DFT results

At the r2SCAN level, the (100) surface of CaSb2 (Cmcm) (9.1 Å film) (remark: doubtful: it includes the strain energy of another functional's geometry) shows a γ_surf of 0.70 J/m^2.
According to HSE06, a (1 0 0) slab of ZrHfO4 (I-4m2, tetragonal) (6.0 Å thin film) has a calculated bandgap energy of 5.23 eV.